DFT results

## amorphous SiO2 slab bearing 1.4 free OH groups per square nanometer, one impact of a neutral 25 eV Cl atom, perpendicular impact, aimed 0.34 Å laterally from an O atom lying 0.6 Å beneath the top and 1.46 Å from a Si atom 1.2 Å beneath the top, 0 K slab
r2SCAN molecular dynamics results
remark: not checked against measurements; the slab is thin for this impact; one trajectory, not a mean; a learned potential made the glass
kinetic energy of the O ejected from the back: 4.61 eV
exit angle of the O ejected from the back (from the normal): 13 degrees